{"formula": "ZrTiS₄", "sg": "P2/m", "xc": "r2SCAN+D3(BJ)", "volume [Å³/atom]": 20.9}
{"formula": "MgCd₂ZnS₄", "sg": "R3m", "xc": "DFT (PBEsol)", "volume [Å³/atom]": 22.8}